DFT results

| Crystal | Symmetry | System | measured | Method | Remark | Formation enthalpy [eV atom⁻¹] |
|---|---|---|---|---|---|---|
| mercury(II) oxide (HgO) | #216 | - | HgO (Pnma): formation enthalpy -21.6 kcal/mol (291 K) | MS-PBEl | - | -0.1 |
| GeLi<sub>2</sub>Te<sub>3</sub> | #1 | - | - | WC | doubtful: it includes the strain energy of another functional's geometry | -0.5 |
| In6AsN5 | P31m | - | - | DFT (PBEsol) | - | 0.0 |
| MoN<sub>2</sub>Ta | #25 | Pmm2 site ordering, fraction of unlike pairs = 17% | - | DFT (r2SCAN) | - | -0.9 |
| Tl2O6BrCl | R3m | - | - | DFT (r2SCAN) | - | -0.3 |
| Bi<sub>3</sub>InS<sub>6</sub> | #166 | R-3m site ordering, fraction of unlike pairs = 0% | - | PET-OMat-S+D3(BJ) (machine-learned potential) | - | -0.5 |
| ordered Hg<sub>0.2</sub>Cd<sub>0.8</sub>S<sub>0.4</sub>Te<sub>0.6</sub> | #160 | - | - | WC | doubtful: it includes the strain energy of another functional's geometry | -0.4 |
| HgKPS<sub>4</sub> | #82 | - | - | PET-MAD-S 1.6+D3(BJ) (machine-learned potential) | doubtful: it relaxed to a cell whose proportions differ from the given one's by over 8% | -0.6 |
| B<sub>6</sub>Nb<sub>4</sub>V | #65 | - | - | DFT (r2SCAN) | - | -0.8 |
| ordered RbAlSe<sub>1.5</sub>S<sub>0.5</sub> | #6 | - | - | MACE-MPA-0 (machine-learned potential) | - | -1.2 |
| Hg<sub>2</sub>Mg<sub>5</sub>S<sub>7</sub> | #119 | - | - | optB88-vdW | doubtful: it includes the strain energy of another functional's geometry | -1.2 |
| La2FeIr4Si3 | P-4m2 | - | - | hybrid DFT (HSE06) | not the ground state | -1.0 |
| CoIn3Ni4 | P4/mmm | - | - | DFT (r2SCAN) | - | 0.0 |
| OS<sub>2</sub>Y<sub>2</sub> | #14 | - | - | DFT (PBEsol) | - | -2.7 |
| Al<sub>2</sub>GaPd<sub>3</sub>Zr<sub>3</sub> | #38 | - | - | DFT (r2SCAN) | - | -0.8 |
| HgPbSe<sub>2</sub> | #123 | - | - | DFT (r2SCAN) | - | -0.1 |
| C<sub>4</sub>H<sub>8</sub>N<sub>2</sub>O<sub>2</sub>Se | #2 | - | - | rVV10 | - | -0.2 |
| As<sub>2</sub>GdY | #166 | - | - | PET-OMat-S (machine-learned potential) | - | -1.6 |
| MgAuCl3 | R-3 | - | - | r²SCAN+D3(BJ) | doubtful: it includes the strain energy of another functional's geometry | -1.3 |
| TlCdCrCl6 | P312 | - | - | rSCAN | doubtful: it includes the strain energy of another functional's geometry | -1.4 |
| CaNiO<sub>3</sub>Pt<sub>3</sub>S<sub>5</sub> | #8 | - | - | DFT (r2SCAN) | not the ground state | -0.8 |
| Cu2ZnTiS4 | Pmn21 | - | - | DFT (r2SCAN) | - | -0.9 |
| Zr3MoC4 | I4/mmm | - | - | PET-MAD-S 1.6 (machine-learned potential) | - | -0.7 |
| RbIrS2 | P63/mmc | - | - | hybrid DFT (HSE06) | - | -0.8 |